First-principles data

r²SCAN+rVV10 gives BaGaBi₂ in P4/mmm, tetragonal a states at the Fermi level of 0.40 per eV per atom. r²SCAN predicts that Sc2V4Zn3N3 in C2/c has a states at the Fermi level of 0.52 per eV per atom. r²SCAN predicts that BaSr₂CaIn₄ in R3̄m, rhombohedral has a states at the Fermi level of 0.50 per eV per atom. r²SCAN gives La₄AgC in C2/c, monoclinic a states at the Fermi level of 1.10 per eV per atom. r²SCAN gives Sc2TaRh9 in P4/mmm a states at the Fermi level of 0.84 per eV per atom. r²SCAN predicts that KAu₄Sn₆ in Fddd, orthorhombic has a states at the Fermi level of 0.29 per eV per atom. r²SCAN gives ordered ZnGa₁.₅Al₀.₅ in Cmmm, orthorhombic a states at the Fermi level of 0.39 per eV per atom. r²SCAN predicts that Co3PdSb12 in R-3 has a states at the Fermi level of 0.27 per eV per atom. r²SCAN predicts that PdPtAl in Pnma has a states at the Fermi level of 0.32 per eV per atom. r²SCAN gives HfMoN in P4/nmm, tetragonal a states at the Fermi level of 0.35 per eV per atom. r²SCAN gives CaLaRh₄In₂ in P6̄m2, hexagonal a states at the Fermi level of 0.53 per eV per atom. r²SCAN+rVV10 predicts that BiHfSe in C2/m, monoclinic has a states at the Fermi level of 0.26 per eV per atom. r²SCAN gives Sr₂MnPd₃Sb₄ in P4̄m2, tetragonal a states at the Fermi level of 0.31 per eV per atom. r²SCAN gives Ni₂Pt₅Ge in Pbam, orthorhombic a states at the Fermi level of 0.42 per eV per atom. r²SCAN predicts that Cr₃Rh₄Ir in I4/mmm, tetragonal has a states at the Fermi level of 0.78 per eV per atom. r²SCAN predicts that SrLaNi2Sb2 in P-3m1 has a states at the Fermi level of 0.32 per eV per atom.